DFT results

VHfGe (100) (P4/nmm), slab thickness = 7.3 Å
functional: PBEsol
work function: 4.18 eV